Calculated properties

| compound | symmetry | case | method | magnetic moment of In [μB] | magnetic moment of Mn [μB] |
|---|---|---|---|---|---|
| Ag | Fm-3m | In-Mn pair (In on Ag's site and Mn on Ag's site), 108-site supercell, 2.97 Å apart, on lattice sites 2.90 Å apart, sharing 4 host neighbours | DFT-r2SCAN | 0.02 | 4.27 |